Computed values

According to GGA-PBEsol, the band of the O-H stretch of weakly hydrogen-bonded OH bonded to Si (the 3rd highest in wavenumber of 3 such; one mode per cell) at the reacting site after the step Hf-O-H* + ZrCl4 → Hf-O-ZrCl3* + HCl (earlier: HfCl4 binds at O-H and loses Cl as HCl, then H2O replaces the grafted group's Cl with OH, releasing HCl (three times)) on α-cristobalite SiO2(101) with 4.9 single silanols per nm² (1.6 nm² cell) (remark: such values missed their lab check in r2SCAN+rVV10; the product may have lower forms) has a harmonic frequency ω of 3391 cm-1.